Compound; Symmetry; Method; Orbital moment of the most magnetic element [μB]
FeSnAl; I4mm; DFT-PBEsol; 0.043